Computed values

compound; symmetry; system; functional; result
B2 PdAl; -; -; DFT-PBE; "density of states within about 0.2 eV of the Fermi energy 0.321 states/eV per atom; avg. Fermi velocity vF 10.43 10⁵ m/s"
NbMo; Cmmm, #65; -; r²SCAN+D3(BJ)+SOC; "density of states within about 0.2 eV of the Fermi energy 0.581 states/eV per atom; avg. Fermi velocity vF 7.911 10⁵ m/s"
Rb₄Sb₃Br₃; Cm, #8; -; DFT-PBEsol; density of states within about 0.2 eV of the Fermi energy 0.432 states/eV per atom
ZrGa2-type TiAl₂; -; under biaxial strain of +1.5% in the (001) plane, other dimensions fixed; DFT (LDA); "density of states within about 0.2 eV of the Fermi energy 0.450 states/eV per atom; energy difference ΔE with respect to the unstrained lattice 5.413 meV atom⁻¹; average in-plane normal stress (+ tensile, − compressive) 4.053 GPa"
ordered Hf₀.₂₅Zr₀.₇₅C; C2/m, #12; under biaxial strain of +3% in the (010) plane, other dimensions fixed; SCAN; density of states within about 0.2 eV of the Fermi energy 0.134 states/eV per atom
Mn₆In₂CN; P4/mmm, #123; -1.5% (001) biaxial strain; DFT-PBEsol; "density of states within about 0.2 eV of the Fermi energy 0.783 states/eV per atom; spin polarization near EF -30.38 %; max. atomic spin moment ms 1.202 μB; average in-plane normal stress (+ tensile, − compressive) -7.995 GPa"
Sr₂HfLaO₆; Fm-3m, #225; -; DFT (LDA); density of states within about 0.2 eV of the Fermi energy 0.602 states/eV per atom
Ru₆Ge₂Si; P-6, #174; -1% (0001) biaxial strain; DFT (LDA); "density of states within about 0.2 eV of the Fermi energy 0.814 states/eV per atom; energy difference ΔE with respect to the unstrained lattice 3.839 meV atom⁻¹; average in-plane normal stress (+ tensile, − compressive) -4.486 GPa"
GaGe; P6₃mc, #186; fixed SnGe cell; DFT-PBEsol; density of states within about 0.2 eV of the Fermi energy 0.886 states/eV per atom
NiH; P4₂/mmc, #131; -; DFT-PBEsol; "density of states within about 0.2 eV of the Fermi energy 0.462 states/eV per atom; avg. Fermi velocity vF 3.479 10⁵ m/s"
Ta₃WN₄; Imm2, #44; under biaxial strain of +2% in the (010) plane, other dimensions fixed; DFT-r2SCAN; "density of states within about 0.2 eV of the Fermi energy 0.275 states/eV per atom; energy difference ΔE with respect to the unstrained lattice 21.83 meV atom⁻¹; average in-plane normal stress (+ tensile, − compressive) 15.87 GPa"
CoNi₂Cu₂; R3m, #160; -; DFT (LDA); "density of states within about 0.2 eV of the Fermi energy 0.974 states/eV per atom; spin polarization near EF -51.42 %; max. atomic spin moment ms 1.482 μB"